DFT results

Calculations on a dilute Ag solute in HfZrC2 (P4/mmm) with r2SCAN yield an enthalpy of dissolution per Ag atom of 3.72 eV, an Ag dissolution enthalpy under solute-saturated conditions of 3.72 eV and a change in supercell volume due to one Ag atom of 16.1 Å3.
Calculations on a dilute Ag impurity in FeCo (#227) with r2SCAN yield an enthalpy of dissolution per Ag atom of 1.64 eV, an Ag dissolution enthalpy under solute-saturated conditions of 1.64 eV and a change in supercell volume due to one Ag atom of 6.3 Å3.